First-principles data

Within CCSD(T)//ωB97X-D3(BJ), the gas-phase dissociation PH2(OEt) → PH2 + OEt (remark: not checked against measurements; a structure keeps a stray imaginary mode) is found to have a ΔE_diss(0 K) of 3.39 eV. Within r2SCAN+rVV10//rev-vdW-DF2, the reaction Mo(PhEt)2* → Mo(PhEt)* + PhEt* on Mo(321) (PhEt: ethylbenzene) (remark: this method puts whole depositions too far uphill) is found to have a reaction energy for separately adsorbed reactants and products of -0.58 eV. Within HSE06 on r2SCAN geometries, the F-43m phase of InAs with Ga-for-In substitution at 6.25% of the In positions (doping level 1.1×10²¹ cm⁻³) (periodic dopant array, charge state q = 0, cell fixed to the undoped r2SCAN+rVV10 lattice, no SOC) (remark: not checked against measurements) is found to have a no. of free carriers per dopant (host conduction or valence band) of 0.00, a calculated forbidden energy gap of the dopant-free host of 0.382 eV and an energy separation of filled and empty bands in the doped crystal at the calculated k-points of 0.335 eV. monolayer GeSe in the SnS structure (armchair lattice constant changed by -2%, zigzag unchanged, internal coordinates relaxed from a polar input structure) was studied in r²SCAN (remark: not checked against measurements), where its lattice parameter in the armchair direction equals 4.658 Å, its lattice constant along the zigzag (ZZ) axis equals 3.753 Å, its geometric thickness (between the outermost planes of atomic centers) equals 2.60 Å, its off-centre shift of the cations in the armchair direction equals 0.598 Å, its 2D electric polarization in the plane of the sheet equals 504 pC/m and its Z_eff per metal atom over its polar displacement equals 4.6 e. Within PBE0-D3(BJ)/SMD//B3LYP-D4, the aqueous cleavage of the Si-C bond of SiF3-CH3 (a cluster model of a low-k organosilicate) by OH⁻ (6 further explicit waters, etchant at 1 mol/L, an alternative to the lowest path found, associative path) (remark: this method missed its lab check) is found to have a free energy of activation ΔG_act (25 °C, max. rise from reactants or any prior minimum) of 139.8 kJ mol⁻¹. Within r2SCAN+rVV10, one Hf atom on a free-standing trigonal-prismatic (1H) WS2 monolayer missing two adjacent S atoms from its upper face (as adsorbed, incident from above, supercell with 79 atoms in the sheet) is found to have a HOMO energy referenced to vacuum at the atom-bearing face of -5.33 eV and a LUMO level, with the atom-side vacuum level as zero of -4.21 eV. Within ωB97M-V/SMD//B3LYP-D4 with 12 explicit outer waters, [Ru(C3H5NO2S)(H2O)3]⁺ in aqueous solution (octahedral, doublet, ligand bound by 1 amine N, 1 carboxyl O and 1 thiol S; ligand, in any protonation state: L-cysteinate) is found to have a net IAO charge on the outer-sphere waters of 0.26 e. 3C-SiC (space group F-43m) doped with 3.0×10²¹ cm⁻³ B occupying 6.25% of the Si sites (neutral dopants arranged periodically, fixed undoped r2SCAN cell, without spin-orbit interaction) was studied in HSE06 on r2SCAN geometries (remark: not checked against measurements), where its energy shift of the top of the valence band on doping, with the cores of the host atoms lined up equals 0.354 eV, its band-unfolding weight of the VBM state equals 97 %, its boron character of the valence band edge equals 2.5 %, its EC(doped) − EC(undoped) with the host cores aligned equals 0.264 eV, its retained spectral weight at the conduction band minimum (CBM) equals 99 % and its B share of the CB edge equals 0.9 %. Within RPBE//rev-vdW-DF2, the reaction Mo((CH3)3CN)(NH3)* → Mo((CH3)3CNH)(NH2)* on Mo/N-terminated β-Mo2N(001) is found to have an activation energy from the adsorbed reactant of 1.26 eV. Within B3LYP-D4/C-PCM with no outer waters, the dication [Cr(OH)(H2O)5]²⁺ in water (octahedral quartet, three unpaired electrons) is found to have a length of the O–H bond to the most positive H atom of 0.974 Å, a vibrational ZPE of 363.7 kJ mol⁻¹ and a coordination number of the Cr center of 6. One H2 molecule in vitreous Si2N2O (transition state at the bottleneck of one cell, in a ring of 6 Si, 2 N and 4 O atoms, centered 1.97 Å from the nearest atom of the unperturbed glass, shortest contact H–O 2.13 Å) was studied in r2SCAN+rVV10 (remark: a learned potential made the glass), where its guest harm. vib. freq. (highest, glass fixed) equals 4500 1/cm, its 2nd highest harmonic vibrational wavenumber of the guest in the rigid glass equals 1070 1/cm, its harmonic vibrational frequency of the guest's 3rd highest mode with the glass atoms frozen equals 650 1/cm, its rigid-host harmonic frequency ω of guest mode 4 (in descending order of frequency) equals 570 1/cm and its rigid-host harmonic frequency ω of guest mode 5 (in descending order of frequency) equals 470 1/cm. A neutral C atom on P's site in clean GaP(001)-(2×4) in the mixed-dimer model (in-plane supercell area 2.36 nm²) was studied in r2SCAN+rVV10, where its Bader charge of the C atom (in the third atomic layer) equals -1.44 e, its Bader charge of the C atom (in the fifth atomic layer) equals -1.45 e and its Bader charge of the C atom (in the seventh atomic layer) equals -1.46 e. Within HSE06, a Mo-on-Al substitution (Mo_Al) in alpha-Al2O3 (energetically preferred configuration in each charge state) (remark: the supercell may bias an open shell's anisotropy; not checked against measurements) is found to have a strain derivative of the formation energy in charge state 0 under tensile biaxial strain in the (001) plane of -241 meV/% and a strain derivative of the defect formation energy under uniaxial tension along [100], charge state 0 of -85 meV/%. a free pair of neutral aluminum and bromine atoms (lowest electronic state found, relative to the separated-atom limit) was studied in scalar-relativistic ωB97M-V (remark: not checked against measurements), where its E_int at R = 0.5 Å equals 939.7 eV, its E_int at R = 0.6 Å equals 542.1 eV, its E_int at R = 0.7 Å equals 315.4 eV, its E_int at R = 0.8 Å equals 193.4 eV, its E_int at R = 0.9 Å equals 125.1 eV and its E_int at R = 1 Å equals 83.94 eV. Within optB88-vdW//rev-vdW-DF2, the B2 adsorbate on Ir(111) (remark: the same calculation in rev-vdW-DF2 missed its lab check) is found to have a formation energy w.r.t. BH3(g) + H2(g) of -2.46 eV. Within r2SCAN on HSE06 geometries, a H–Sn defect pair (H_i–Sn_Hf) in m-HfO2 (charge 0, spin 1/2, about C1 symmetry, nucleus: O with 1 H at 0.97 Å, 2 Hf at 2.14 to 2.24 Å and 1 Sn at 2.29 Å, 2.29 Å from the atom with the most spin) (remark: this charge is never the stable one; in a test radical the isotropic part was over 25% off the all-electron value) is found to have an isotropic ¹⁷O HFCC of -81.0 MHz and a ¹⁷O anisotropic HFCC A_aniso (A∥ = A_iso + 2A_aniso) of -8.57 MHz. the surface step SiHF3(ads) → SiHF2(ads) + F(ads) on CsCl-structured RuSi(110) with mixed Ru/Si termination was studied in harmonic transition-state theory on optB88-vdW//rev-vdW-DF2 (remark: the same calculation in rev-vdW-DF2 missed its lab check on barriers; the barrier may be too low, as DFT didn't follow the whole path; it probably has a faster way to split; DFT didn't follow the whole path), where its 300 °C reverse rate constant per site at unit coverages, log10(k/s⁻¹) equals -0.2 and its log10 of the reactive sticking probability at 300 °C equals -10.0. Within LDA, a periodic (100) heterostructure of rutile-structured TiO2 and SnO2 (alternating 3 and 1 cation planes, zero stress) (remark: not checked against measurements) is found to have a formation energy ΔEf with respect to 0.75 TiO2 + 0.25 SnO2, both in the rutile structure of 52.9 meV per formula unit. Within r²SCAN, a freestanding 2.37-nm-thick (111)-oriented thin film of Ag [Fm-3m] (thickness 10 ML, temperature 300 K, current direction [10-1]) (remark: not checked against measurements) is found to have a conductance per unit width in the ballistic limit of 27.5 G₀/nm, a Sharvin conductance per unit area of 0.898 ×10¹⁵ S/m², a ballistic conductance per area normalized to the bulk value of 0.990 and a relative conductivity σ/σ_bulk (constant-τ approximation, same τ for both) of 0.954. HF adsorbed on tetragonal SrTiO3(001) with a hydroxylated SrO termination carrying 3.3 OH shared between two Sr atoms and 3.3 lattice OH per square nanometre (coverage 0.83 per nm², reacted: split into F (on Sr) and H (on O), 1 F-H bond opened) was studied in r2SCAN+rVV10 (remark: the real surface's reconstruction is left out; the surface is metastable, as it has a lower form), where its net Bader charge on the adsorbate's original atoms equals -0.22 e and its vacuum-level change caused by the adsorbate equals 0.47 eV. Within r²SCAN, an O atom (bonded to 1 In, 1 Ga and 1 Zn at 1.84 to 2.07 Å) in In-Ga-Zn oxide (amorphous, 2:1:1 metal atomic ratio) (no defects, quench #1) (remark: such values missed their lab check; a learned potential made the glass) is found to have a C_Q (e²qQ/h) of ¹⁷O of 4.94 MHz and a ηQ of 0.69. An O–H defect pair (O_i–H_i) in baddeleyite (ZrO2) (charge 0, spin 1/2, about C1 symmetry, nucleus: O with 3 Zr at 2.04 to 2.13 Å, 2.38 Å from the atom with the most spin) was studied in DD-PBE0 on HSE06 geometries (remark: this charge is never the stable one), where its isotropic ¹⁷O HFCC equals -22.8 MHz, its ¹⁷O anisotropic HFCC A_aniso (A∥ = A_iso + 2A_aniso) equals -12.6 MHz, its ¹⁷O quadrupolar coupling constant CQ equals 0.88 MHz and its Voronoi atomic spin population ρ equals 0.072 electrons. A Cl atom (in Cl3Hf; bonded to Hf, and to La of the surface) of the adsorbed product of the step HfCl4 → HfCl3* + Cl* on bare hexagonal La2O3(0001) surface (0.83 nm⁻² coverage) was studied in r2SCAN on r2SCAN+rVV10 geometries (remark: the product may have lower forms; a little less sure, as it converged slowly), where its Q_Bader of Cl (final state, incl. core-hole charge) equals 0.04 e and its Bader electron gain ΔN of the adsorbate in response to core ionization (overestimates the transferred charge) equals 0.21. Within r2SCAN+rVV10, Ca-doped, O-deficient tetragonal HfO2 (P42/nmc) with Ca on 3.12% of cation sites and compensating vacancies on 1.56% of O sites (coherent with the (111) plane of the polar phase at 0% biaxial strain, in its own most stable orientation, one SQS supercell (Hf31CaO63)) (remark: the tetragonal cell is distorted, and is tetragonal only on average) is found to have a cell volume divided by the number of cation sites of 33.21 Å³ and a σ∥ (mean in-plane stress, tensile positive) of 0.1 GPa.